Relaxed structures from a DFT study of a Si vacancy near the interface of HfO2/SiO2 on Si(110)

They can include metastable forms and reference structures, such as a clean host or a free molecule. Learned potentials proposed many of the starting structures, and made any amorphous part.

A periodic cell (H4Hf34O130Si121, charge -2), relaxed in HSE06:
289
Lattice="10.8885 0 0 0 11.549 0 -0.6497 0.8591 35.8661" pbc="T T T"
Si 2.448 5.849 0.243
Si 2.595 9.856 0.308
Si 6.815 3.96 0.446
Si 8.071 5.999 0.38
Si 1.215 7.903 0.376
Si 6.774 7.983 0.364
Si 7.969 10.049 0.432
Si 2.651 2.13 0.55
Si 6.558 0.389 0.597
Si 8.17 2.052 0.622
Si 1.168 3.932 0.622
Si 1.293 0.219 0.672
Si 3.983 5.96 2.158
Si 5.36 7.91 2.276
Si 3.937 9.799 2.286
Si 5.404 4.056 2.362
Si 9.4 5.976 2.356
Si 10.782 7.918 2.355
Si 9.394 9.864 2.366
Si 5.239 0.202 2.471
Si 9.5 2.093 2.525
Si 3.979 2.168 2.462
Si 10.761 4.052 2.534
Si -0.047 0.171 2.596
Si 2.663 5.982 4.202
Si 6.695 0.179 4.322
Si 6.722 4.058 4.313
Si 8.061 5.991 4.285
Si 1.252 7.889 4.285
Si 6.679 7.897 4.252
Si 2.626 9.8 4.273
Si 8.063 9.814 4.315
Si 2.598 2.143 4.36
Si 8.052 2.103 4.369
Si 1.272 4.083 4.397
Si 1.293 0.178 4.499
Si 5.35 0.189 6.239
Si 3.992 2.121 6.239
Si 5.362 4.032 6.229
Si 3.999 5.973 6.188
Si 9.413 5.981 6.209
Si -0.103 7.895 6.218
Si 5.357 7.907 6.196
Si 3.988 9.811 6.2
Si 9.437 2.096 6.297
Si 10.767 4.053 6.299
Si 9.426 9.828 6.262
Si -0.07 0.182 6.443
Si 2.602 2.093 8.13
Si 6.737 3.989 8.149
Si 2.587 5.957 8.11
Si 8.011 5.97 8.092
Si 1.258 7.912 8.132
Si 6.711 7.929 8.122
Si 2.607 9.846 8.114
Si 1.243 4.024 8.217
Si 8.134 9.848 8.24
Si 6.717 11.739 8.159
Si 8.155 2.064 8.276
Si 1.246 11.739 8.456
Si 9.422 5.984 9.94
Si 5.312 4.01 10.017
Si 3.939 5.923 10.046
Si -0.166 7.92 10.01
Si 5.254 7.879 9.972
Si 5.27 11.743 10.019
Si 3.896 2.132 10.07
Si -0.179 4.051 10.123
Si 3.912 9.81 10.067
Si 9.632 1.954 10.207
Si 9.585 9.983 10.168
Si 0.431 11.761 10.926
Si 2.16 2.001 11.705
Si 6.825 3.997 11.809
Si 8.058 5.967 11.81
Si 1.273 7.858 11.848
Si 6.687 7.852 11.791
Si 2.28 9.977 11.795
Si 8.005 9.786 11.921
Si 6.657 11.746 11.9
Si 8.08 2.053 11.976
Si 2.546 5.928 11.983
Si 1.078 4.048 12.11
Si 10.632 11.704 13.377
Si 3.661 2.271 13.46
Si 5.266 4.016 13.461
Si 5.039 0.394 13.571
Si 5.288 8.015 13.619
Si 3.912 9.903 13.57
Si -0.103 7.775 13.71
Si 4.051 5.973 13.78
Si 9.292 5.965 13.775
Si 9.438 9.673 13.777
Si 9.186 1.885 14.051
Si 10.457 3.956 14.077
O 1.131 11.864 14.372
H 5.621 0.598 14.906
H 8.33 6.176 14.898
O 6.222 8.414 14.925
O 3.136 2.733 15.019
O 5.517 3.809 15.134
O 0.762 7.781 15.159
O 8.703 9.302 15.241
O 3.679 9.6 15.222
O 3.461 5.427 15.267
O 8.215 1.515 15.385
O 0.226 4.195 15.625
Si 3.994 3.939 15.745
Si 7.218 9.244 15.857
Si 1.192 11.583 15.949
O 6.832 10.805 16.097
O 0.366 10.21 16.192
Si 0.82 8.686 16.468
Si 7.591 0.609 16.569
Si 3.33 9.93 16.736
O 2.639 11.395 16.66
O 0.509 1.183 16.832
Si -0.147 4.466 17.144
O 2.281 8.757 17.166
O 7.119 8.496 17.292
O 3.945 3.829 17.356
O 9.393 5.355 17.352
O 6.503 1.425 17.491
O -0.177 8.155 17.611
O 8.757 11.685 17.611
O 10.425 3.136 18.012
O 1.041 5.233 17.954
O 4.394 9.958 17.977
Si 0.486 1.871 18.265
O 7.028 5.877 18.615
Si 8.619 5.746 18.681
O 1.919 2.266 18.945
Si 6.49 1.811 19.057
O 8.947 7.325 19.13
Hf 6.824 7.941 19.096
Si 10.434 8.033 19.163
O 7.275 3.174 19.316
Hf 3.599 3.696 19.261
Hf 9.1 11.147 19.433
O -0.086 0.944 19.518
Si 1.222 5.568 19.54
Si 4.167 9.518 19.532
O 4.739 7.945 19.596
O 4.981 2.062 19.709
O 2.809 5.588 19.79
O 7.684 9.629 19.818
O 7.244 0.633 19.931
O 0.566 7.02 19.886
O 10.328 9.442 19.956
O 8.952 4.993 20.077
O 2.692 9.803 20.088
O 4.973 4.769 20.444
O 0.545 4.425 20.453
O 5.191 10.191 20.592
Hf 6.947 4.558 20.687
Hf 1.575 1.442 20.996
O 6.629 6.715 20.979
O 2.952 2.935 21.07
Hf 4.43 6.636 21.322
Hf 6.866 10.76 21.499
O 8.997 11.302 21.491
O 3.137 12.023 21.739
Hf 4.551 2.096 21.907
Hf 10.057 4.685 21.892
O 0.684 11.192 21.944
O 6.345 3.066 22.036
O 3.042 7.961 21.977
O 9.496 7.439 22.073
Hf 2.446 9.989 22.085
Hf 9.94 9.429 22.18
O 8.028 5.032 22.5
O 7.736 9.21 22.522
O 5.628 12.002 22.582
O 9.417 2.891 22.66
O 3.372 5.584 22.748
O 0.982 2.136 22.773
Hf 7.673 7.128 22.769
O 0.903 8.78 22.903
O 0.481 5.562 22.972
O 5.554 7.408 23.066
Hf 10.104 0.877 23.195
Hf 1.751 6.985 23.411
O 3.723 2.89 23.667
Hf 7.544 2.916 23.714
O 3.756 10.016 23.713
O 9.74 10.489 23.849
O 8.217 1.001 23.884
O 5.944 4.69 24.43
Hf 3.979 4.834 24.478
Hf 4.947 11.678 24.531
Hf 4.841 8.489 24.583
O 6.25 10.122 24.614
Hf 1.881 2.285 24.686
O 8.292 6.742 24.727
O 6.023 1.874 24.778
O 3.294 7.107 24.802
O 0.177 1.135 24.975
O 3.11 0.78 25.224
O 2.064 4.266 25.231
O 0.657 6.8 25.347
Hf 8.252 10.545 25.385
O 7.916 3.529 25.617
Hf 7.118 5.454 25.985
O 5.831 7.089 25.976
O 9.667 9.214 25.974
Hf 9.768 7.336 26.093
O 8.886 12.015 26.459
O 3.872 5.405 26.626
O 4.461 9.221 26.571
O 5.22 11.806 26.605
Hf 6.418 2.353 26.718
Hf 1.739 5.666 26.766
O 1.579 2.049 26.858
Hf -0.11 12.069 27.03
O 7.331 9.864 27.056
O 4.393 2.561 27.205
O 8.565 6.132 27.299
Hf 3.229 0.805 27.383
O 6.206 4.281 27.388
Hf 4.427 7.33 27.438
O 1.714 10.832 27.357
O 0.132 4.686 27.558
O 2.412 7.529 27.591
Hf 5.673 10.201 27.878
O -0.171 7.445 27.969
Hf 1.096 9.038 28.271
Hf 4.385 4.186 28.426
O 2.447 4.548 28.445
O 6.842 1.647 28.484
O -0.439 1.766 28.457
O -0.496 10.467 28.509
Hf 1.019 3.052 28.688
O 5.32 8.499 28.91
Hf 9.754 5.692 28.967
O 4.881 6.066 29.015
O 4.265 11.436 28.986
O 2.612 1.833 29.245
O 8.252 4.621 29.709
O 8.057 11.311 29.661
Si 7.311 1.168 29.942
Si 9.52 10.669 29.873
O 0.189 4.361 30.119
O 1.726 8.942 30.074
O 4.645 3.299 30.342
O 9.231 9.215 30.416
Hf 4.088 1.139 30.573
O 8.324 2.199 30.634
O 9.697 6.767 30.622
Hf 5.348 7.232 30.626
O 6.014 0.912 30.859
O -0.481 11.528 30.902
O 7.205 7.601 31.036
Si 8.169 3.754 31.062
Si 8.772 7.923 31.241
O 3.978 8.4 31.361
Si 2.386 8.495 31.505
O 0.422 2.341 31.629
Si 0.054 3.925 31.697
Si 5.182 4.054 31.739
O 4.832 5.604 31.691
O 6.784 3.922 31.856
O 1.789 7.062 31.949
O 9.388 4.108 32.088
O 3.314 11.792 32.129
Si -0.212 0.933 32.165
O 1.113 4.676 32.649
O 2.004 9.549 32.648
O 8.985 8.293 32.796
O 4.462 3.141 32.88
O 9.327 1.155 33.012
O 0.897 11.828 33.112
Si 1.294 6.2 33.219
Si 2.302 11.05 33.162
O -0.187 6.596 33.683
Si 9.597 7.665 34.138
Si 4.421 3.076 34.52
O 2.277 6.409 34.502
Si 9.026 1.159 34.602
O 2.757 10.942 34.717
O 8.444 6.89 34.949
O 8.228 2.506 35.024
O 2.88 3.072 35.001
O 5.191 4.42 35.016
O -0.572 8.811 35.02
H 5.241 8.816 35.023
O 8.227 11.342 34.968
O 5.116 1.708 35.052
O -0.444 1.216 35.326
H -0.414 4.621 35.338

A periodic cell (H4Hf34O130Si121, charge +2), relaxed in HSE06:
289
Lattice="10.8885 0 0 0 11.549 0 -0.6497 0.8591 35.8661" pbc="T T T"
Si 2.43 5.79 0.221
Si 2.59 9.797 0.288
Si 6.815 3.899 0.443
Si 8.066 5.936 0.371
Si 1.208 7.847 0.364
Si 6.761 7.911 0.351
Si 7.941 9.985 0.396
Si 6.537 0.332 0.571
Si 8.159 1.985 0.607
Si 2.627 2.072 0.552
Si 1.149 3.877 0.622
Si 1.287 0.147 0.678
Si 3.971 5.881 2.141
Si 5.348 7.829 2.266
Si 10.771 7.844 2.348
Si 3.929 9.723 2.28
Si 9.383 9.789 2.335
Si 5.218 0.129 2.449
Si 5.389 3.98 2.352
Si 9.389 5.903 2.363
Si 9.498 2.015 2.508
Si 3.961 2.094 2.482
Si 10.75 3.978 2.545
Si 10.832 0.091 2.611
Si 2.653 5.893 4.178
Si 6.666 7.81 4.242
Si 8.033 2.019 4.329
Si 6.702 3.969 4.296
Si 8.046 5.9 4.293
Si 1.254 7.8 4.26
Si 2.621 9.706 4.271
Si 8.045 9.727 4.275
Si 6.677 11.644 4.288
Si 2.592 2.059 4.401
Si 1.266 3.998 4.409
Si 1.299 11.638 4.509
Si 9.422 2.018 6.247
Si 5.333 3.945 6.205
Si 3.974 5.873 6.163
Si 9.424 5.887 6.205
Si -0.09 7.789 6.185
Si 5.338 7.795 6.186
Si 3.97 9.715 6.208
Si 9.431 9.702 6.2
Si 5.324 11.639 6.2
Si 3.97 2.02 6.305
Si 10.771 3.952 6.32
Si -0.114 11.637 6.422
Si 6.736 3.951 8.083
Si 2.593 5.844 8.101
Si 8.08 5.859 8.121
Si 1.254 7.777 8.109
Si 6.693 7.777 8.105
Si 2.582 9.712 8.14
Si 8.089 9.694 8.121
Si 6.739 11.604 8.06
Si 8.077 1.995 8.161
Si 2.599 2.003 8.263
Si 1.243 3.925 8.262
Si 1.242 11.637 8.42
Si 5.392 11.578 9.946
Si 5.373 3.949 9.962
Si 9.461 5.814 10.024
Si 5.229 7.72 9.967
Si -0.132 7.763 9.992
Si 3.949 9.715 10.039
Si 4.108 1.984 10.062
Si 9.426 1.982 10.112
Si 3.885 5.78 10.063
Si 9.44 9.706 10.068
Si -0.086 3.868 10.232
Si -0.104 11.614 10.502
Si 6.684 7.756 11.748
Si 6.759 3.962 11.836
Si 6.747 11.581 11.831
Si 7.977 2.002 11.928
Si 8.053 5.889 11.864
Si 1.174 7.695 11.918
Si 8.046 9.65 11.918
Si 2.628 9.49 11.983
Si 2.528 5.779 12.055
Si 3.896 1.937 12.383
Si 0.889 3.997 12.434
Si 10.605 11.807 13.132
Si 5.074 3.786 13.371
Si 5.13 11.838 13.438
Si 2.083 2.32 13.668
Si 5.438 7.836 13.665
Si 4.048 5.872 13.819
Si -0.134 7.741 13.837
Si 9.511 9.696 13.756
Si 4.097 9.785 13.758
Si 9.081 6.081 13.929
Si 9.079 1.946 13.986
O 1.216 0.831 14.211
Si 10.186 4.08 14.208
H 5.482 0.912 14.723
O 6.44 8.37 14.833
O 5.134 3.411 14.991
H 8.07 6.382 14.973
O 2.571 2.856 15.13
O 0.748 7.797 15.244
O 8.758 9.523 15.211
O 8.213 1.434 15.287
O 3.439 5.382 15.278
O 3.954 9.484 15.367
O 0.098 4.181 15.64
O 0.574 10.361 15.672
Si 3.749 3.84 15.777
Si 1.33 11.777 15.821
Si 7.263 9.326 15.858
O 6.74 10.867 15.95
O 2.828 11.526 16.339
Si 0.804 8.91 16.408
Si 7.562 0.602 16.558
O 0.582 1.176 16.832
Si 3.414 10.056 16.775
Si -0.203 4.473 17.192
O 2.222 9.027 17.157
O 3.837 3.725 17.344
O 9.351 5.375 17.328
O 7.137 8.613 17.27
O 6.514 1.468 17.451
O -0.292 8.668 17.54
O 8.735 11.634 17.533
O 1.027 5.257 17.866
O 10.395 3.109 17.992
O 4.383 10.143 18.047
Si 0.489 1.877 18.295
O 7.011 6.001 18.526
Si 8.59 5.835 18.659
Si 6.475 1.869 19.044
O 1.9 2.287 18.962
O 8.986 7.413 19.019
Hf 6.799 8.008 19.121
Si 10.42 8.203 19.076
O 7.245 3.248 19.255
Hf 3.592 3.743 19.324
Si 1.234 5.691 19.442
Hf 9.054 11.19 19.443
O -0.102 0.925 19.483
O 0.659 7.204 19.604
O 4.736 8.047 19.566
Si 4.176 9.619 19.607
O 4.972 2.108 19.687
O 2.814 5.644 19.688
O 7.665 9.685 19.807
O 7.235 0.687 19.899
O 8.903 5.079 20.044
O 10.3 9.524 19.988
O 2.695 9.905 20.122
O 0.495 4.638 20.391
O 4.968 4.846 20.434
Hf 6.935 4.597 20.683
O 5.214 10.251 20.658
O 6.653 6.794 20.932
Hf 1.582 1.429 21.039
O 2.947 2.971 21.069
Hf 4.457 6.716 21.375
O 8.992 11.357 21.478
Hf 6.892 10.829 21.569
O 3.152 12.064 21.792
Hf 10.048 4.822 21.892
Hf 4.552 2.146 21.961
O 6.349 3.114 22.009
O 9.53 7.431 22.045
O 3.046 8.015 21.966
O 0.687 11.218 21.953
Hf 2.459 10.027 22.149
Hf 9.964 9.468 22.196
O 8.002 5.095 22.48
O 7.78 9.236 22.495
O 5.642 12.061 22.602
O 9.445 3.006 22.653
O 3.409 5.632 22.744
O 0.998 2.163 22.774
Hf 7.696 7.17 22.777
O 0.912 8.812 22.935
O 0.529 5.589 22.978
O 5.58 7.458 23.05
Hf 10.099 0.948 23.223
Hf 1.771 7.017 23.447
O 3.736 2.94 23.67
Hf 7.555 2.999 23.713
O 3.779 10.044 23.745
O 8.212 1.093 23.831
O 9.724 10.545 23.841
O 5.969 4.728 24.424
Hf 4.006 4.891 24.505
Hf 4.883 8.526 24.62
O 6.295 10.151 24.596
Hf 4.981 11.721 24.568
Hf 1.896 2.322 24.713
O 8.319 6.791 24.722
O 6.034 1.925 24.787
O 3.341 7.13 24.798
O 0.182 1.185 24.985
O 3.14 0.82 25.232
O 2.092 4.3 25.247
O 0.691 6.824 25.352
Hf 8.278 10.527 25.435
O 7.945 3.571 25.618
Hf 7.144 5.482 26.002
O 5.851 7.113 25.98
O 9.736 9.241 25.983
Hf 9.805 7.357 26.106
O 8.895 12.034 26.451
O 3.893 5.431 26.64
O 4.5 9.246 26.586
O 5.266 11.818 26.62
Hf 6.456 2.376 26.732
Hf 1.755 5.686 26.801
O 1.599 2.064 26.866
Hf -0.093 12.079 27.042
O 7.36 9.831 27.078
O 4.426 2.57 27.225
O 8.591 6.154 27.304
Hf 3.252 0.821 27.398
O 6.228 4.305 27.389
O 1.73 10.852 27.367
Hf 4.453 7.349 27.46
O 0.149 4.691 27.574
O 2.444 7.553 27.599
Hf 5.707 10.215 27.911
O -0.129 7.44 27.971
Hf 1.119 9.055 28.281
Hf 4.407 4.198 28.436
O 6.876 1.666 28.499
O -0.416 1.765 28.472
O 2.468 4.559 28.459
O -0.484 10.466 28.519
Hf 1.039 3.06 28.694
O 5.329 8.52 28.936
Hf 9.766 5.689 28.975
O 4.903 6.079 29.031
O 4.285 11.445 28.995
O 2.632 1.838 29.254
O 8.265 4.626 29.732
O 8.078 11.317 29.676
Si 9.54 10.668 29.887
Si 7.335 1.177 29.956
O 0.201 4.351 30.135
O 1.741 8.947 30.089
O 4.662 3.303 30.352
O 9.247 9.225 30.457
Hf 4.106 1.141 30.58
O 9.725 6.769 30.631
Hf 5.36 7.237 30.643
O 8.345 2.201 30.666
O 6.031 0.921 30.868
O -0.442 11.516 30.916
O 7.221 7.593 31.046
Si 8.18 3.757 31.082
Si 8.785 7.914 31.242
O 3.989 8.399 31.396
Si 2.398 8.498 31.514
O 0.439 2.334 31.666
Si 0.061 3.914 31.707
Si 5.196 4.059 31.741
O 4.842 5.607 31.717
O 6.795 3.917 31.887
O 1.795 7.066 31.973
O 9.401 4.108 32.115
Si -0.184 0.919 32.174
O 3.33 11.796 32.155
O 1.125 4.659 32.668
O 2.003 9.543 32.669
O 8.988 8.248 32.817
O 4.458 3.137 32.885
O 9.345 1.117 33.025
Si 1.314 6.179 33.216
Si 2.315 11.044 33.162
O 0.91 11.831 33.163
O -0.146 6.575 33.757
Si 9.598 7.621 34.143
Si 4.409 3.042 34.505
O 2.303 6.356 34.52
Si 9.006 1.097 34.588
O 2.768 10.91 34.737
O 8.187 11.283 34.946
O 8.209 2.446 35.023
O 2.879 3.027 35.038
O 5.173 4.375 35.045
O 8.458 6.829 34.975
H 5.199 8.732 35.036
O 5.1 1.669 35.051
O -0.615 8.777 35.065
O -0.511 1.129 35.407
H -0.473 4.552 35.376

A periodic cell (H4Hf34O130Si121, charge -1, net moment 1 μB), relaxed in HSE06:
289
Lattice="10.8885 0 0 0 11.549 0 -0.6497 0.8591 35.8661" pbc="T T T"
Si 2.431 5.86 0.237
Si 2.58 9.866 0.305
Si 6.801 3.971 0.442
Si 8.055 6.011 0.376
Si 1.2 7.914 0.372
Si 6.757 7.994 0.359
Si 7.95 10.06 0.425
Si 2.633 2.143 0.544
Si 6.541 0.401 0.594
Si 8.155 2.062 0.612
Si 1.149 3.945 0.619
Si 1.28 0.228 0.672
Si 3.967 5.973 2.152
Si 5.343 7.923 2.271
Si 3.92 9.812 2.289
Si 5.388 4.071 2.357
Si 9.381 5.993 2.356
Si 10.766 7.931 2.353
Si 9.378 9.877 2.36
Si 5.221 0.215 2.469
Si 9.486 2.106 2.517
Si 3.964 2.182 2.456
Si 10.742 4.068 2.53
Si 10.826 0.183 2.597
Si 2.647 5.999 4.195
Si 6.658 7.915 4.249
Si 6.677 0.193 4.315
Si 6.704 4.075 4.306
Si 8.041 6.008 4.285
Si 1.236 7.905 4.282
Si 2.61 9.814 4.279
Si 8.045 9.829 4.306
Si 8.032 2.119 4.354
Si 2.582 2.16 4.352
Si 1.257 4.1 4.39
Si 1.28 0.194 4.498
Si 5.329 0.205 6.23
Si 3.974 2.137 6.228
Si 5.342 4.054 6.22
Si 3.98 5.993 6.18
Si 9.4 5.998 6.203
Si 5.335 7.928 6.193
Si 10.773 7.911 6.215
Si 3.962 9.835 6.216
Si 9.409 9.838 6.25
Si 9.42 2.117 6.276
Si 10.754 4.07 6.29
Si -0.097 0.198 6.433
Si 6.694 0.198 8.147
Si 2.598 2.119 8.128
Si 6.717 4.021 8.137
Si 2.578 5.976 8.105
Si 8.013 5.989 8.094
Si 1.245 7.928 8.13
Si 6.696 7.938 8.111
Si 2.582 9.864 8.144
Si 8.11 2.088 8.232
Si 1.235 4.044 8.204
Si 8.107 9.858 8.218
Si 1.226 0.226 8.445
Si 9.427 6.021 9.944
Si 5.304 4.024 10.01
Si 3.926 5.93 10.041
Si 5.252 7.876 9.967
Si -0.154 7.965 10.02
Si 5.271 11.753 10.019
Si 3.901 2.139 10.058
Si -0.164 4.092 10.12
Si 3.922 9.821 10.074
Si 9.523 2.071 10.177
Si 9.529 9.997 10.163
Si 0.21 0.334 10.778
Si 2.171 1.964 11.673
Si 6.805 4.023 11.804
Si 8.072 5.969 11.81
Si 6.704 7.851 11.767
Si 1.257 7.835 11.88
Si 7.999 9.796 11.95
Si 6.642 11.75 11.907
Si 8.036 2.073 11.982
Si 2.552 5.903 11.988
Si 2.488 9.819 11.958
Si 1.075 4.016 12.113
Si 10.636 11.676 13.313
Si 3.641 2.251 13.451
Si 5.25 3.995 13.454
Si 5.07 0.417 13.619
Si 5.387 7.941 13.646
Si -0.102 7.74 13.75
Si 4.08 9.86 13.703
Si 9.287 5.937 13.785
Si 4.05 5.96 13.789
Si 9.461 9.651 13.788
Si 9.184 1.863 14.028
Si 10.46 3.931 14.084
O 1.124 0.348 14.301
H 5.701 0.745 14.905
H 8.323 6.132 14.906
O 6.373 8.291 14.916
O 3.11 2.731 14.994
O 5.498 3.784 15.119
O 0.778 7.747 15.18
O 3.458 5.414 15.265
O 8.76 9.325 15.269
O 3.87 9.497 15.323
O 8.249 1.45 15.361
O 0.228 4.177 15.616
Si 3.979 3.92 15.747
Si 7.268 9.214 15.875
Si 1.223 11.585 15.88
O 6.824 10.771 16.047
O 0.41 10.202 16.09
Si 0.832 8.693 16.468
O 2.695 11.381 16.529
Si 7.6 0.56 16.559
O 0.554 1.154 16.807
Si 3.372 9.927 16.772
Si -0.145 4.441 17.144
O 2.286 8.784 17.175
O 3.933 3.798 17.346
O 9.392 5.327 17.343
O 7.144 8.502 17.315
O 6.527 1.394 17.477
O -0.183 8.209 17.609
O 8.761 11.618 17.59
O 1.04 5.218 17.938
O 10.438 3.096 17.984
O 4.394 10.002 18.031
Si 0.506 1.835 18.25
O 7.034 5.871 18.604
Si 8.623 5.731 18.675
O 1.93 2.238 18.936
Si 6.497 1.791 19.049
O 8.962 7.309 19.117
Hf 6.83 7.925 19.122
Si 10.44 8.031 19.163
O 7.276 3.16 19.3
Hf 3.611 3.681 19.269
Hf 9.098 11.125 19.439
O -0.077 0.907 19.491
Si 1.229 5.555 19.526
O 4.748 7.946 19.601
Si 4.177 9.518 19.578
O 4.989 2.045 19.697
O 2.816 5.568 19.77
O 7.685 9.611 19.84
O 7.249 0.613 19.923
O 0.587 7.016 19.856
O 10.329 9.43 19.967
O 8.955 4.974 20.068
O 2.694 9.799 20.109
O 0.544 4.418 20.438
O 4.981 4.761 20.442
O 5.197 10.174 20.645
Hf 6.954 4.539 20.683
Hf 1.581 1.42 20.997
O 6.644 6.705 20.975
O 2.957 2.921 21.061
Hf 4.444 6.631 21.341
Hf 6.881 10.756 21.531
O 9.005 11.293 21.491
O 3.143 12.015 21.751
Hf 4.556 2.089 21.916
Hf 10.064 4.673 21.889
O 0.689 11.182 21.947
O 6.354 3.055 22.031
O 3.051 7.952 21.984
O 9.507 7.427 22.067
Hf 2.452 9.98 22.109
Hf 9.951 9.42 22.19
O 8.036 5.022 22.493
O 7.754 9.199 22.538
O 5.634 12.002 22.591
O 9.423 2.885 22.662
O 3.383 5.572 22.748
O 0.99 2.128 22.765
Hf 7.689 7.113 22.775
O 0.911 8.768 22.915
O 0.493 5.548 22.966
O 5.567 7.397 23.064
Hf 10.111 0.872 23.201
Hf 1.758 6.971 23.419
O 3.732 2.885 23.664
Hf 7.549 2.908 23.718
O 3.762 10.007 23.727
O 8.217 0.99 23.872
O 9.751 10.486 23.854
O 5.956 4.681 24.43
Hf 3.992 4.831 24.486
Hf 4.95 11.673 24.539
Hf 4.855 8.48 24.589
O 6.258 10.116 24.61
Hf 1.886 2.283 24.686
O 8.306 6.725 24.727
O 6.03 1.866 24.785
O 3.309 7.092 24.802
O 0.181 1.139 24.976
O 3.113 0.779 25.225
O 2.076 4.262 25.231
O 0.667 6.792 25.347
Hf 8.257 10.535 25.39
O 7.926 3.518 25.62
Hf 7.128 5.442 25.991
O 5.841 7.08 25.977
O 9.667 9.201 25.974
Hf 9.778 7.325 26.098
O 8.891 12.012 26.455
O 3.883 5.398 26.63
O 4.473 9.213 26.57
O 5.22 11.797 26.608
Hf 6.428 2.342 26.726
Hf 1.749 5.661 26.771
O 1.583 2.048 26.858
Hf -0.107 12.069 27.033
O 7.336 9.863 27.062
O 4.402 2.554 27.212
O 8.571 6.125 27.304
Hf 3.232 0.802 27.386
O 6.217 4.27 27.393
Hf 4.435 7.324 27.44
O 1.718 10.828 27.357
O 0.138 4.686 27.562
O 2.42 7.525 27.593
Hf 5.677 10.198 27.883
O -0.164 7.442 27.974
Hf 1.102 9.037 28.275
Hf 4.393 4.182 28.428
O 2.454 4.545 28.448
O 6.848 1.623 28.488
O -0.435 1.765 28.459
O -0.49 10.468 28.511
Hf 1.024 3.051 28.688
O 5.317 8.498 28.913
Hf 9.759 5.687 28.972
O 4.892 6.061 29.017
O 4.266 11.432 28.99
O 2.614 1.829 29.247
O 8.256 4.616 29.714
O 8.062 11.296 29.684
Si 9.532 10.666 29.879
Si 7.315 1.156 29.95
O 0.194 4.354 30.125
O 1.735 8.947 30.078
O 4.649 3.295 30.345
O 9.268 9.208 30.425
Hf 4.089 1.135 30.573
O 8.325 2.193 30.639
O 9.701 6.756 30.634
Hf 5.354 7.234 30.625
O 6.015 0.908 30.867
O -0.469 11.532 30.906
O 7.212 7.612 31.024
Si 8.17 3.747 31.065
Si 8.779 7.921 31.239
O 3.984 8.398 31.371
Si 2.393 8.5 31.507
O 0.431 2.342 31.651
Si 0.055 3.923 31.703
Si 5.186 4.055 31.737
O 4.84 5.606 31.694
O 6.786 3.914 31.864
O 1.788 7.069 31.954
O 9.388 4.101 32.094
O 3.309 11.802 32.139
Si -0.209 0.933 32.171
O 1.106 4.682 32.66
O 2.011 9.55 32.657
O 8.973 8.29 32.799
O 4.455 3.151 32.882
O 9.325 1.154 33.014
O 0.889 11.823 33.132
Si 1.29 6.207 33.219
Si 2.3 11.053 33.165
O -0.184 6.609 33.702
Si 9.589 7.671 34.139
Si 4.405 3.089 34.516
O 2.273 6.415 34.508
Si 9.011 1.166 34.596
O 2.753 10.947 34.727
O 8.209 2.513 35.018
O 2.864 3.085 35.003
O 5.17 4.431 35.023
O 8.44 6.896 34.959
O -0.593 8.824 35.028
H 5.217 8.829 35.024
O 8.209 11.35 34.967
O 5.095 1.721 35.059
O -0.47 1.227 35.343
H -0.44 4.629 35.343
